crystal	case	functional	remark	result
clean wurtzite ZnO(101̄0) slab	ordered monolayer of the thiol C6HF5S (R-SH → RS* + H*, R = pentafluorophenyl, H* on a surface anion), 2.98 molecules/nm², 1 per cell	optB88-vdW on rev-vdW-DF2 geometries	not checked against measurements	reaction energy per molecule (from the uncoated surface and the gas, negative if favourable) -2.49 eV
adsorbate-free RuAl(110)	ordered monolayer of the sulfonic acid C12H26O3S (R-SO3H → RSO3* + ½ H2, R = dodecyl), 3.99 molecules/nm², 1 per cell	BEEF-vdW on rev-vdW-DF2 geometries	not checked against measurements; r2SCAN+rVV10's magnetism here may be an artefact	reaction energy per molecule (from the uncoated surface and the gas, negative if favourable) -2.04 eV; work function of the uncoated surface 4.91 eV
pristine (111) facet of Ni	ordered monolayer of the thiol C11H24S (R-SH → RS* + ½ H2, R = undecyl), 5.5 molecules/nm², 2 per cell	r2SCAN+rVV10 on rev-vdW-DF2 geometries	not checked against measurements	reaction energy per molecule (from the uncoated surface and the gas, negative if favourable) -2.66 eV; work function of the uncoated surface 5.02 eV
bare tetragonal SrTiO3(001), SrO-ended	ordered monolayer of the amine C12H27N (R-NH2 → RNH2*, R = dodecyl), 3.3 molecules/nm², 1 per cell	optB88-vdW on rev-vdW-DF2 geometries	not checked against measurements	reaction energy per molecule (from the uncoated surface and the gas, negative if favourable) -2.10 eV
bare Rh(111)	ordered monolayer of the phosphonic acid C11H25O4P (R-PO(OH)2 → RPO3H* + ½ H2, R = 11-hydroxyundecyl), 3.22 molecules per nm², 1 per cell	rev-vdW-DF2	not checked against measurements	reaction energy per molecule (from the uncoated surface and the gas, negative if favourable) -2.39 eV; reaction energy per area (from the uncoated surface and the gas, negative if favourable) -7.7 eV/nm²; work function of the uncoated surface 5.46 eV
bare Pt(111)	ordered monolayer of the sulfonic acid C18H38O3S (R-SO3H → RSO3* + ½ H2, R = octadecyl), 4.28 molecules per nm², 2 per cell	BEEF-vdW on rev-vdW-DF2 geometries	not checked against measurements; includes a rearrangement of the surface	reaction energy per molecule (from the uncoated surface and the gas, negative if favourable) -1.25 eV
α-Al₂O₃ (surface orientation (11̄02), no adsorbates)	ordered monolayer of the alcohol C4H10O (R-OH → RO* + H*, R = butyl, H* on a surface anion), 2.74 molecules/nm², 2 per cell	BEEF-vdW on rev-vdW-DF2 geometries	not checked against measurements; protons moved, so the layer isn't quite the equation's product	reaction energy per molecule (from the uncoated surface and the gas, negative if favourable) -1.62 eV
adsorbate-free NiAl(110)	ordered monolayer of the amine C10H6F17N (R-NH2 → RNH2*, R = 1H,1H,2H,2H-perfluorodecyl), 3.46 molecules/nm², 2 per cell	BEEF-vdW on rev-vdW-DF2 geometries	not checked against measurements	reaction energy per molecule (from the uncoated surface and the gas, negative if favourable) -1.44 eV; work function of the uncoated surface 4.91 eV